When acetic acid adsorbed on amorphous SiO2 with 4.1 Si-CH3 per nm² (coverage 0.69 per nm², intact) is calculated with CCSD(T)-corrected RPA+rSE//r²SCAN+rVV10 (remark: not checked against measurements; one small patch, and a learned potential made the glass; at best metastable, as a reacted form is lower in r2SCAN+rVV10), the adsorption energy (negative if bound) is -0.53 eV.